Calculated properties

Y2PtZnO6 (R-3)
functional: optB88-vdW
calculated energy band gap: 2.05 eV

Mg4Sc6HfZr (I4/mmm, no. 139), +2% biaxial strain in the (001) plane
functional: r2SCAN meta-GGA
volume: 23.8 Å³/atom